DFT results

r²SCAN predicts that Na migration by the interstitial mechanism in Al2O3 (R-3c) (corundum, charge +1) has a migration barrier (within the (0 0 1) plane) of 2.71 eV and a upper bound on the migration barrier (in all three dimensions) of 4.26 eV. HSE gives a copper vacancy in CuBS$_2$ (#122) a transition level above valence band (0/-1) of 0.13 eV and a transition level below conduction band (0/-1) of 2.64 eV. r2SCAN with HSE06 band edges predicts that carbon on the arsenic site in zinc-blende BAs (optimal growth conditions for forming the defect) has a formation energy with Fermi level at valence band top (charge 0) of 2.36 eV and a formation energy with Fermi level at valence band top (charge -1) of 2.44 eV. r²SCAN predicts that the Ba$_2$SrIrO$_6$ (001) surface (#12) (outermost layer a half-occupied layer of Sr, subsurface O, from the bulk band edges) has an electron affinity of 1.59 eV.